First-principles data

We ran r2SCAN meta-GGA on orthorhombic Zr2Ir5Ga [No. 55] and found that its real part of the dielectric constant at a wavelength of 633 nm is 17 and its Im(ε) at 633 nm is 22.
We ran r2SCAN+rVV10 on orthorhombic K3NbS4 [No. 62] and found that its closest Nb–S contact distance is 2.27 Å and its closest K–S contact distance is 3.10 Å.
We ran r2SCAN meta-GGA on tetragonal ScNiAl5 [No. 123] and found that its mean Bader charge on scandium atoms is 1.29 e, its mean Bader charge on nickel atoms is -3.66 e and its mean Bader charge on aluminum atoms is 0.48 e.
We ran r2SCAN+U on monoclinic FeInCr2O8 [No. 12] and found that its 3d-projected electron count per Cr site in the occupied bands is 3.9, its VBM-referenced center of mass of the occupied Cr 3d partial DOS is -5.05 eV, its 2p-projected electron count per O site in the occupied bands is 4.8 and its VBM-referenced center of mass of the occupied O 2p partial DOS is -4.37 eV.
We ran r2SCAN meta-GGA on tetragonal YAu8Al4 [No. 139] and found that its absorption cross section per unit volume of a small sphere in water from 400 to 700 nm is 19 μm²/μm³ and its absorption cross section per unit volume of a small sphere in water from 700 to 1350 nm is 3.6 μm²/μm³.
When tetragonal BaNiRuP2 [No. 119] is calculated with r2SCAN meta-GGA, the Ba-5d N(EF) per eV per Ba atom is 0.58, the Ni-3d N(EF) per eV per Ni atom is 0.57, the Ru-4d N(EF) per eV per Ru atom is 0.86 and the P-3p N(EF) per eV per P atom is 0.38.
When orthorhombic Y4NiPt3 [No. 25] is calculated with r2SCAN meta-GGA, the hyperbolic bandwidth is 0.00 eV and the absorptive part ε2 of the interband dielectric function averaged from 800 to 2500 nm is 27.
When orthorhombic Hf2Co2In [No. 71] is calculated with r2SCAN meta-GGA, the absorption cross section per unit volume of a small sphere in water from 400 to 700 nm is 14 μm²/μm³ and the absorption cross section per unit volume of a small sphere in water from 700 to 1350 nm is 4.5 μm²/μm³.